DFT results

DFT (LDA) predicts that a 2D form of GeBrI (remark: doubtful) has an electron affinity (EA) of 4.39 eV.
PBEsol+D3(BJ) gives a 2D form of BiSbSe₂Te (bilayer, 0° twist, Se atop Te) an electron affinity (EA) of 4.67 eV.
PBE+D3(BJ) gives a 2D form of MoSSe (two monolayers stacked with a 180° twist, selenium above sulfur) (remark: doubtful) an electron affinity (EA) of 4.96 eV.
rev-vdW-DF2 gives a 2D form of SnSb₂Te₄ (two monolayers stacked with a 180° twist, tellurium above antimony) (remark: doubtful) an electron affinity (EA) of 4.51 eV.